The reaction O-SiH2(OH)* + H2O → O-SiH(OH)2* + H2 (co-reactant's ligand exchange; following O-H* + SiH2(NEt2)2 → O-SiH2(NEt2)* + HNEt2 and then O-SiH2(NEt2)* + H2O → O-SiH2(OH)* + HNEt2; the grafted Si is bonded to one O of the surface) on α-cristobalite SiO2(101) slab with 4.9 single Si–OH groups per square nanometer of surface (1.63 nm² surface cell) was studied in HSE06-D3(BJ)//r2SCAN+rVV10, where its calculated gap of the thin slab with its surface states (before the step) equals 7.48 eV, its highest occupied level of the slab (before the step, relative to vacuum) equals -8.81 eV, its lowest unoccupied level of the slab (before the step, relative to vacuum) equals -1.33 eV, its calculated gap of the thin slab with its surface states (at the transition state) equals 6.30 eV, its calculated gap of the thin slab with its surface states (after the step, with any gaseous product gone) equals 7.79 eV and its highest occupied level of the slab (after the step, with any gaseous product gone, relative to vacuum) equals -9.10 eV.

A nitrogen–silicon defect pair (N_O–Si_Y) in cubic O3Y2 (charge +2, C1 symmetry, local vibrational mode: the 2nd highest of 5) was studied in r2SCAN, where its share of the mode's kinetic energy (on the defect's Si) equals 0.41, its share of the mode's kinetic energy (on an O 1.67 Å from the defect's Si) equals 0.40, its share of the mode's kinetic energy (on an O 1.68 Å from the defect's Si) equals 0.10, its share of the mode's kinetic energy (on the defect's N) equals 0.04 and its angle of the motion from a ⟨110⟩ direction (for the defect's Si) equals 20 degrees.